According to r²SCAN, Ru at the Σ5 (001) twist grain boundary in bcc Mo (one segregated atom for every 0.99 nm² of boundary) (remark: not checked against measurements) has an energy change on moving the solute from a substitutional site in bulk Mo to its most stable site on either fracture surface of -1.03 eV.